First-principles data

bismuth scandate (BiScO3) in R3c, No. 161 was studied in r2SCAN (remark: with spin-orbit coupling), where its ΔE vs. competing phases equals 33 meV atom⁻¹.
Within HSE06, ordered K0.5Li0.5BiS2 in R-3m, No. 166 is found to have a calculated band gap of 2.1 eV.
Within HSE06, BaSn2P2 in R-3m, No. 166 is found to have a calculated direct gap E_g^dir of 0.22 eV.
NiBe8Ge3Si4P16 in I-4, No. 82 was studied in r2SCAN (remark: the magnetic order is undecided), where its largest atomic magnetic moment equals 0.61 μB and its magnetic polarization J equals 0.00 T.